1. SnHfS4 (Cmmm): DFT-PBE density of states within about 0.2 eV of the Fermi level 0.064 states/eV per atom
2. ZnSiAsSb (R3m), +1% biaxial strain in the (0001) plane, other dimensions held: PBE+D3(BJ) density of states within about 0.2 eV of the Fermi level 0.325 states/eV per atom, mean Fermi velocity 4.314 10⁵ m/s
3. Zn3TlPAs2 (P-6m2), -0.5% biaxial strain in the (0001) plane: DFT-PBEsol density of states within about 0.2 eV of the Fermi level 0.402 states/eV per atom, energy relative to the unstrained cell 0.551 meV/atom
4. BaPbSn2Se6 (P4/mmm): DFT-r2SCAN density of states within about 0.2 eV of the Fermi level 0.371 states/eV per atom
5. nickel monogermanide (F-43m): DFT-PBE density of states within about 0.2 eV of the Fermi level 0.523 states/eV per atom, mean Fermi velocity 7.873 10⁵ m/s
6. MoReS4, nanosheet, +2% biaxial strain in its plane: PBE+SOC density of states within about 0.2 eV of the Fermi level 0.577 states/eV per atom
7. AlB2-type NbB2 (P6/mmm): SCAN density of states within about 0.2 eV of the Fermi level 0.316 states/eV per atom, mean Fermi velocity 8.609 10⁵ m/s
8. InGaBiCl (P3m1), on the lattice of InGaSbCl: DFT-r2SCAN density of states within about 0.2 eV of the Fermi level 0.314 states/eV per atom